Computed values

* rock-salt gallium nitride, +2% [001] uniaxial strain: HSE06 hybrid DFT calculated band gap 1.70 eV [lab value: unstrained GaN (2H, P63mc): band gap = 3.39 eV (direct)]
* MoB₂ (molybdenum diboride) (P6₃/mmc, #194), lattice fixed to that of CrB₂: HSE06 hybrid DFT calculated band gap 0.00 eV [lab value: unstrained MoB2 (phase not stated): band gap = 0 eV (a metal, no gap)]
* Au₄AgZr (F4̄3m, #216), lattice fixed to that of ZrAgCu₄: HSE06 hybrid DFT calculated band gap 0.00 eV
* GaSeH (P1, #1): evGW0@r²SCAN calculated band gap 3.09 eV
* Sn₆O (P3̄1m, #162): HSE06 hybrid DFT calculated band gap 0.00 eV
* PbGeSe₂ (P4/nmm, #129), lattice fixed to that of PbSnSe₂: HSE06 hybrid DFT calculated band gap 0.86 eV
* GaY₃O (Pm3̄m, #221): MS2 calculated band gap 0.00 eV
* CuRhTe₄ (P2/m, #10), +0.8% [100] uniaxial strain: HSEsol calculated band gap 0.00 eV
* SeS₂ (selenium disulfide) (C2, #5): PBEsol+D3 calculated band gap 1.35 eV
* chalcopyrite zinc silicon arsenide: HSE06 hybrid DFT calculated band gap 1.80 eV [lab value: band gap = 1.7 eV (chalcopyrite, 300 K, direct)]
* MgSe (magnesium selenide) (P4₂/mnm, #136), +2.25% shear, axes [001] and [110]: DD-r²SCANH calculated band gap 4.48 eV [lab value: unstrained MgSe (zinc blende, F-43m): band gap = 4.05 eV (300 K)]
* BaMgC2O6 (R-3): HSE06 hybrid DFT calculated band gap 6.39 eV
* BaSrZn (P4/mmm): OFR2 calculated band gap 0.00 eV
* Pb₂CGe (P3m1, #156): HSE06 hybrid DFT calculated band gap 0.00 eV
* BiGeSbSe₄ (R3m, #160): HSE06 hybrid DFT calculated band gap 0.39 eV
* D022 tantalum trialuminide, +2% (001) biaxial strain, out-of-plane dimension fixed: HSE06 hybrid DFT calculated band gap 0.00 eV [lab value: unstrained TaAl3 (I4/mmm): band gap = 0 eV (metallic, no gap)]
* Cd₂YSbO₆ (R3, #146): HSE06 hybrid DFT calculated band gap 3.50 eV
* Ti₃W₅ (Pm, #6): r2SCAN meta-GGA calculated band gap 0.00 eV
* Si₃P₄ (P31c, #159): N12 calculated band gap 0.92 eV
* Pt₄VMnTa₂ (Cmmm, #65): rev-vdW-DF2 calculated band gap 0.00 eV
* InSb₂S (P1̄, #2): HSE06 hybrid DFT calculated band gap 0.00 eV
* hexagonal CoMnGe (P6₃/mmc, #194), +2.4% (101̄0) biaxial strain: HSE06 hybrid DFT calculated band gap 0.00 eV
* Al₃GaN₃P (Cm, #8), +3% (010) biaxial strain: HISS (remark: doubtful) calculated band gap 0.41 eV
* Cd₃ZnTe₄ (P3m1, #156): r2SCAN meta-GGA calculated band gap 1.18 eV